Calculated properties

When an O–Ge defect pair (O_i–Ge_Si) in quartz (SiO2) (P3221, No. 154) (charge -1, spin 1/2, about C1 symmetry, nucleus: O with 2 Si at 1.59 to 1.62 Å, 4.49 Å from the atom with the most spin) is calculated with HSE06, the ¹⁷O A-tensor eigenvalue of smallest magnitude is -6.02 MHz, the intermediate-magnitude principal value of the ¹⁷O hyperfine tensor is -6.09 MHz, the largest-magnitude principal value of the ¹⁷O hyperfine tensor is -13.0 MHz and the core spin-polarisation contribution to A_iso(¹⁷O) is 1.57 MHz.